| Crystal | Space group | Theory | Result |
|---|---|---|---|
| As4 Cd1 Ga4 Se1 | R3m | DFT-HSE06 | calculated Eg^dir 1.12 eV; calculated electronic band gap Eg with SOC included 1.00 eV; calculated minimum direct band gap with spin-orbit coupling 1.00 eV |
| O6 Rb1 Ta1 U1 | Imma | DFT-HSE06 | calculated Eg^dir 3.59 eV; calculated electronic band gap Eg with SOC included 3.18 eV; calculated minimum direct band gap with spin-orbit coupling 3.21 eV |
| Ag1 Ge1 O5 Ta1 | C2/c | DFT-HSE06 | calculated Eg^dir 4.06 eV; calculated electronic band gap Eg with SOC included 3.89 eV; calculated minimum direct band gap with spin-orbit coupling 3.98 eV |
| Ga1 La3 Mn1 S7 | P63 | DFT-HSE06 | calculated Eg^dir 3.14 eV |